Calculated properties

We ran HSE06 + Boltzmann transport with a constant mean free path on HfRuSb (F-43m) (r2SCAN structure) (remark: the same calculation in r2SCAN missed its lab check) and found that its weak-field ordinary Hall coefficient at 295 K is 2.12 ×10⁻¹⁰ m³/C. We ran r2SCAN+rVV10 on one HCl molecule in a-Si:H with C_H = 10 at.% (simulation cell: H<sub>12</sub>Si<sub>108</sub>) (at one cell's lowest site, centred 2.52 Å from the nearest atom of the undisturbed glass, closest contact H to Si 2.49 Å, at rest) (remark: a learned potential made the glass; for the intact gas, which may also react with the glass) and found that its guest harm. vib. freq. (highest, glass fixed) is 2370 cm-1, its 2nd highest harmonic frequency of the guest (host atoms fixed) is 430 cm-1, its 3rd highest harmonic eigenfrequency of the guest with the glass immobilised is 400 cm-1, its rigid-host harmonic frequency ω of guest mode 4 (in descending order of frequency) is 110 cm-1, its rigid-host harmonic frequency ω of guest mode 5 (in descending order of frequency) is 80 cm-1 and its rigid-host harmonic frequency ω of guest mode 6 (in descending order of frequency) is 60 cm-1. When HCl adsorbed on H-terminated 4H-SiC(0001), with one H on each top Si atom (coverage 1.02 per nm², intact) is calculated with RPBE-D3//r2SCAN+rVV10 (remark: not checked against measurements), the electronic adsorption energy ΔE<sub>ads</sub>, exothermic negative is -0.14 eV. We ran HSE06 on r2SCAN geometries on an In atom (bonded to 6 O at 2.10 to 2.27 Å) in amorphous InGaZnO4 (defect-free, quenched sample 6) (remark: such values missed their lab check, which had only other elements; a learned potential made the glass) and found that its ¹¹⁵In NQCC (C_Q) is -166 MHz. We ran r2SCAN+rVV10 on rescaled PBEsol geometries on the step along [011] on the (100) surface of Rh (Fm-3m) (unreconstructed, one layer high, from the vicinal (7 -1 1) surface with terraces 9.3 Å wide) (remark: such dipoles came out smaller than the few measured ones) and found that its electric dipole moment of one repeat length of step (positive for work function change ΔΦ < 0) is 0.112 D. When the initial uptake of Mo(CO)6 after the inhibitor C6H6 (100 Pa; a full layer wherever it stays) on bare Mo(110) vs. a-SiO<sub>2</sub> (4.1 OH/nm²) (precursor at 10 Pa) is calculated with transition-state theory on rev-vdW-DF2//r2SCAN+rVV10 (no better than guessing on published processes) (remark: this method missed its lab check on sticking probabilities; first steps on ideal surfaces, not a film's selectivity; one patch of a glass that a learned potential made; the slab has a lower form; this approach missed its lab check on selectivity; uptake on Mo(110) is rough), the log10(R_Mo(110)/R_SiO<sub>2</sub>) for uptake at 150 °C is 0.8, the log10(R_Mo(110)/R_SiO<sub>2</sub>) for uptake at 250 °C is 0.3 and the log10(R_Mo(110)/R_SiO<sub>2</sub>) for uptake at 350 °C is 0.1. When the surface reaction CH<sub>3</sub>C(O)CHC(CH<sub>2</sub>)O(ads) + O(ads) → CH<sub>2</sub>C(O)CHC(CH<sub>2</sub>)O(ads) + OH(ads) on Ru(0001) is calculated with rev-vdW-DF2 (remark: the barrier may be too low, as DFT didn't follow the whole path), the breaking C-H bond distance at the TS is 1.56 Å, the r(H···O) of the newly forming bond in the transition structure is 1.12 Å, the abs(ν<sub>imag</sub>) at the TS, rigid slab is 506 cm-1, the Q<sub>ads</sub>^TS (Bader, net) is -1.64 e and the zero-point energy correction to the forward activation energy is -0.10 eV. We ran r2SCAN+rVV10//rev-vdW-DF2 on the reaction TaBr5(g) + 7/3 [AlCl3]2(g) + 7 H2(g) → Al3Ta(s) + 5/3 AlBr3(g) + 14 HCl(g) (remark: this method missed its lab check, putting depositions too far uphill) and found that its reaction energy from total electronic energies is 15.39 eV, its Gibbs reaction energy at 200 °C, all gases at 1 bar each is 11.49 eV, its Gibbs reaction energy at 300 °C, all gases at 1 bar each is 10.70 eV and its Gibbs reaction energy at 400 °C, all gases at 1 bar each is 9.92 eV.